First-principles data

Compound & Space group & System & Functional & Remark & Computed band gap E$_{g}$ [eV] & experiment \\
\hline
KOsBr$_{6}$ & R$\bar{3}$m & at 1 GPa & DFT-LDA & - & 0.00 & - \\
cinnabar-type HgSe & P3221 & - & rev-vdW-DF2 & doubtful: two programs disagree under rev-vdW-DF2 & 0.59 & HgSe (F-43m): band gap 0.0 eV (zero-gap material) \\
HfZr$_{3}$Ni$_{2}$Ge$_{2}$Si$_{2}$ & Cm & -4.5% biaxial strain in the (010) plane & BEEF-vdW & - & 0.00 & - \\
dinickel boride (Ni$_{2}$B) & P6$_{3}$/mmc & - & r2SCAN meta-GGA & - & 0.00 & Ni2B (I4/mcm): band gap 0 eV (metallic, no gap) \\
Sn4SbAs2 & Fmm2 & - & HSE12s & - & 0.00 & - \\
Fe$_{4}$Co$_{4}$N & I4/mmm & +1.2% shear strain between [110] and [001] & DFT (PBEsol) & - & 0.00 & - \\
SrP6 & Fddd & at 2 GPa & HSE06 hybrid DFT & - & 0.00 & - \\
purple gold (AuAl$_{2}$) & - & - & HSE06 hybrid DFT & - & 0.00 & band gap 0 eV (a metal, no gap) \\
wurtzite-stannite copper cadmium germanium sulfide & - & - & HLE17 & - & 1.29 & band gap 2.05 eV (orthorhombic) \\
rutile nickelous fluoride & P4$_{2}$/mnm & - & PBEsol+SOC & not the ground state & 0.47 & band gap 9.0 eV \\
Y$_{2}$Ni$_{4}$AlGe$_{3}$ & P$\bar{4}$m2 & +3% uniaxial strain along [100] & vdW-DF-cx & - & 0.00 & - \\
NbMoN2 & Pmma & - & SCAN & - & 0.00 & - \\
VMoP$_{2}$ & P$\bar{6}$m2 & - & DFT-LDA & - & 0.00 & - \\
ZnGa$_{2}$SnO$_{6}$ & R3 & +2% uniaxial strain along [11-20] & HSE06 hybrid DFT & - & 3.64 & - \\
Pt$_{3}$Co$_{5}$Pd$_{2}$ & P3m1 & - & mTASK & - & 0.00 & - \\
Sc$_{2}$NiInO$_{6}$ & R3 & - & DFT (PBEsol) & - & 0.00 & - \\
Al5GaInN7 & R3m & - & DFT (PBEsol) & - & 1.35 & - \\
Ti$_{6}$Al$_{2}$O & P$\bar{3}$m1 & - & DFT-LDA & - & 0.00 & - \\
TaCo & Pnma & - & HSE06 hybrid DFT & - & 0.00 & - \\
Hf$_{2}$SnS$_{4}$Se$_{2}$ & P3m1 & at 0.5 GPa & OFR2 & - & 0.71 & - \\
Ti$_{4}$IrNi$_{3}$ & R$\bar{3}$m & -1.6% biaxial strain in the (0001) plane & HSE06 hybrid DFT & - & 0.00 & - \\
Cu$_{2}$Bi$_{2}$O$_{7}$ & C2/m & - & HSE06 hybrid DFT & - & 0.00 & - \\
C14H10N4S4 & C2/m & -3.6% uniaxial strain along [001], other dimensions held & HISS & - & 0.00 & - \\
In3Al2P3As2 & R3m & -3.6% biaxial strain in the (0001) plane & PBEsol0 & - & 1.90 & - \\
Cs$_{2}$Cu$_{2}$HfTe$_{4}$ & C222 & - & B1WC & - & 1.86 & - \\
Hf3PtS2Se6 & P2/m & -0.5% uniaxial strain along [010] & r2SCAN+D3(BJ) & - & 0.48 & - \\
SrCuInS$_{3}$ & Cmcm & -0.5% uniaxial strain along [001] & AK13 & - & 1.12 & - \\
BaFePtO6 & P-31c & on the lattice of BaRuPtO6 & PBEsol+DMFT & - & 0.00 & - \\
PbWS$_{2}$Se$_{2}$ & P$\bar{3}$m1 & - & rev-vdW-DF2 & - & 0.00 & - \\
Ti$_{2}$MnPt$_{2}$CuMg$_{2}$ & P$\bar{4}$m2 & - & r2SCAN meta-GGA & - & 0.00 & - \\
C40 tantalum disilicide & - & +2% uniaxial strain along [11-20] & HSE06 hybrid DFT & - & 0.00 & unstrained TaSi2 (P6222): band gap 0 eV (a metal, no gap) \\
InHfZr2N4 & P2/m & - & HSE06 hybrid DFT & - & 0.00 & - \\